DFT results

r²SCAN shifted to the HSE06 gap predicts that Li3CuH4 (space group Pmn2_1) has a direct absorption onset at α = 1 μm⁻¹ of 3.44 eV, a calculated absorption onset energy minus bandgap of 0.18 eV, a direct absorption onset at α = 10 μm⁻¹ of 4.03 eV, an optical absorption coefficient for vertical transitions at a wavelength of 589 nm of 0.00 per μm and a η_max of an ideal 0.5 μm thick solar cell (direct transitions only) of 1.3 %.
r²SCAN gives ordered BaPt3Sb0.5P0.5 (space group C2/m) a ρλ along the worst axis of 25.0 ×10⁻¹⁶ Ω m².
r²SCAN predicts that TiRuSi (space group Pnma) has an interband imaginary permittivity ε″ at 3 eV of 18 and an interband imaginary permittivity ε″ at 5 eV of 10.
r²SCAN+rVV10 gives Cs3YSb2 (space group Ibam) an average Bader charge of Cs of 0.70 e, an average Bader charge of Y of 1.66 e and an average Bader charge of Sb of -1.87 e.
r²SCAN+U gives MgV4O10·4H2O (space group P-1) a V 3d electron count per atom (filled states) of 3.0, a centre of gravity of the occupied V 3d states with respect to the top of the valence band of -4.20 eV, an O 2p electron count per atom (filled states) of 4.9, a centre of gravity of the occupied O 2p states with respect to the top of the valence band of -4.06 eV, a H 1s electron count per atom (filled states) of 0.3 and a centre of gravity of the occupied H 1s states with respect to the top of the valence band of -8.28 eV.
HSE06 predicts that AgCuO2 (space group I4_122) has a calculated minimum direct band gap of 1.73 eV.
r²SCAN gives Y3NbPt12 (space group P4/mmm) an EFG tensor eigenvalue Vzz for Nb of -2.16 ×10²¹ V/m², an asymmetry parameter η of the Nb EFG tensor of 0.00, a modulus of the niobium nuclear quadrupole coupling e²Qq/h of 16.8 MHz and a highest nuclear quadrupole resonance frequency of niobium of 2.79 MHz.
r²SCAN predicts that La3Zn2Ga4 (space group C2/m) has a L* of 74, a redness (a*) of 0.00, a colour coordinate b* of -1 and a chroma C* of 1.